First-principles data

Compound  System  Method  Remark  Segregation energy relative to a substitutional site in bulk Al (negative = favorable segregation) [eV]
Zn segregant at the Σ11 (113)[11̄0] STGB in fcc Al  replacing the least crowded aluminum atom, one solute atom for every 0.93 nm²  r²SCAN  this method missed its lab check  0.03